Calculated properties

According to rev-vdW-DF2, the reaction Al(iPr-amd)* → Al* + iPr-amd* on Al/Cu-terminated η2-CuAl(001) (axes b < c < a) (iPr-amd: N,N'-diisopropylacetamidinate) has an Al-N separation at the saddle point for the dissociating bond of 2.53 Å, an absolute value of the transition-state imaginary frequency, frozen slab of 94 cm⁻¹, a Q_ads^TS (Bader, net) of -0.49 e and a change in forward activation energy on including zero-point energy of -0.01 eV.
At the rev-vdW-DF2 level, the reaction Al(N(CH3)2)3* → Al(N(CH3)2)2* + N(CH3)2* on Al/Sc-terminated Al3Sc(111) precovered with 15.3 Al per nm² (slab cell with a surface area of 2.03 nm²) (remark: the surface itself rearranges; the layer rearranges into a higher form than its reference, and a lower one may exist) shows an Al-N separation at the saddle point for the dissociating bond of 3.15 Å, an absolute value of the transition-state imaginary frequency, frozen slab of 79 cm⁻¹, a Q_ads^TS (Bader, net) of -1.11 e and a change in forward activation energy on including zero-point energy of -0.04 eV.